Calculated properties

- reaction Ru(dmbd)(CO)3* → Ru(dmbd)(CO)2* + CO* on Ru(10-11), dmbd: 2,3-dimethylbutadiene: rev-vdW-DF2 (remark: this method puts whole depositions too far uphill) ΔE_rxn (species adsorbed separately) -0.62 eV
- RhF* → Rh* + F* on N-precovered Rh(111) (6.0 N/nm²), 1.01 nm² cell: optB88-vdW//rev-vdW-DF2 (remark: this method puts whole depositions too far uphill; the layer has a lower arrangement that the search missed) ΔE_rxn (species adsorbed separately) 0.38 eV
- CH2C(C)O* + O* → CHC(C)O* + OH* step on the (321) surface of Mo: r2SCAN+rVV10//rev-vdW-DF2 (remark: not checked against measurements) ΔE_rxn (species adsorbed separately) 0.29 eV
- Al–F bond cleavage in Al(N(CH3)2)F* to give Al(N(CH3)2)* + F* on Al-terminated γ-TiAl(110): r2SCAN+rVV10//rev-vdW-DF2 (remark: this method puts whole depositions too far uphill; the slab's lower magnetic state isn't used) ΔE_rxn (species adsorbed separately) 0.89 eV
- dissociation step *CH2CH → *CH2 + *CH on the (0001) facet of Co: r2SCAN+rVV10//rev-vdW-DF2 (remark: not checked against measurements) ΔE_rxn (species adsorbed separately) 0.45 eV
- amorphous SiO2 with 4.1 OH per nm², reaction O-H* + Mo(cht)(CO)3 → O-Mo(CO)3(cht·H)* (Mo(cht)(CO)3 = tricarbonyl(cycloheptatriene)molybdenum) at a full inhibitor layer of bis(dimethylamino)dimethylsilane (bound by SiMe2(NMe2)2 + H* → SiC4H12N* + C2H7N; 2.1 per nm²), less one molecule per cell,, 1.45 nm² cell: rev-vdW-DF2//r2SCAN+rVV10 (remark: not checked against measurements; one patch of a glass that a learned potential made; the reference layer relaxed to a lower form; the slab has a lower form) ΔE_rxn (separated reactants → adsorbed products) -0.01 eV
- reaction Al(N(CH3)2)2(iPr-amd)* → Al(N(CH3)2)2* + iPr-amd* on Al/Ni-terminated NiAl(110), iPr-amd: N,N'-diisopropylacetamidinate: optB88-vdW//rev-vdW-DF2 (remark: this method puts whole depositions too far uphill) ΔE_rxn (species adsorbed separately) 0.01 eV
- Al(Me-amd)(CH3)* → Al(CH3)* + Me-amd* on Al/Ir-terminated IrAl(110), Me-amd: N,N'-dimethylacetamidinate: optB88-vdW//rev-vdW-DF2 (remark: this method puts whole depositions too far uphill) ΔE_rxn (species adsorbed separately) 0.18 eV
- ZrO2 (amorphous), reaction Zr-O + NH3 → Zr-NH2 + H-O of one molecule with one Zr-O bond, at one 2.04 Å bond picked as typical, with the attacked Zr bonded to 6 O, and the leaving O to 3 Zr at angles of 106° and 142° to the bond: r2SCAN+rVV10 (remark: this method missed its lab check on reaction energies; a learned potential made the glass; other bonds change too; the search is unsure in glasses with a metal; the molecule splits at another bond first; the attacked bond doesn't fully break) reaction energy relative to the gas-phase molecule and the pristine glass (negative = exothermic) 1.78 eV
- scission of surface-bound Ti(CH2)Cl3 into surface-bound TiCl3 and CH2 on the N/Ti termination of TiN(100): RPBE//rev-vdW-DF2 (remark: this method puts whole depositions too far uphill) ΔE_rxn (species adsorbed separately) 1.53 eV
- loss of one H atom from adsorbed SiH2OCH(CH3)2 to the surface, forming SiHOCH(CH3)2* and H*, on Si-terminated TiSi2 (C54) (111): RPBE//rev-vdW-DF2 (remark: not checked against measurements) ΔE_rxn (species adsorbed separately) -0.13 eV
- β-Si3N4 (0001) surface with NH2 and NH densities of 6.0 and 6.0 nm⁻², respectively, reaction Hf-N-H* + TaCl5 → Hf-N-TaCl4* + HCl (next cycle's ligand exchange; following N-H* + HfCl4 → N-HfCl3* + HCl and then N-HfCl3* + NH3 → N-HfCl2(NH2)* + HCl and then N-HfCl2(NH2)* + NH3 → N-HfCl(NH2)2* + HCl and then N-HfCl(NH2)2* + NH3 → N-Hf(NH2)3* + HCl; the grafted Hf is bonded to one N and two NH2 of the surface), 1.50 nm² cell: r2SCAN+rVV10 (remark: not checked against measurements) net reaction energy including product desorption, from separated reactants to separated products -0.87 eV, reaction energy from separated reactants to separated products, best site found -1.41 eV, energy of the adsorbed products relative to the separated reactants, before desorption -2.61 eV, desorption energy of the gaseous product 1.74 eV